Simulation summary

- Ba4P2O [I4/mmm]: HSE06 calculated lowest direct bandgap 1.28 eV
- CaTaSiO5 [C2/c]: r2SCAN formation enthalpy -3.1 eV per atom
- LiMn₂Zn₂P₃ [P3m1, no. 156]: HSE06 calculated band gap Eg 1.1 eV
- LaBiO₂Te [Cmcm, no. 63]: HSE06 calculated band gap Eg 1.6 eV
- SrMoF₆ [Fm-3m, no. 225]: r2SCAN+U formation enthalpy -3.3 eV per atom
- AgMn₂FeTe₄ [P222₁, no. 17]: r2SCAN average volume per atom 30 Å³ per atom
- EuTaN₂ [Fd-3m, no. 227]: r2SCAN average volume per atom 13 Å³ per atom
- Lu2TeO6 [P42/mnm]: PBE net spin moment 0.0 Bohr magnetons per atom
- CsKZnTe2 [I4mm]: r2SCAN average volume per atom 50 Å³ per atom
- AgVF6 [R-3]: r2SCAN+rVV10 calculated band gap Eg 1.6 eV
- LaPtCu [P-62m, no. 189]: r2SCAN net spin moment 0.0 Bohr magnetons per atom
- Ac2BiAs [Fd-3m]: r2SCAN+rVV10 net spin moment 0.0 Bohr magnetons per atom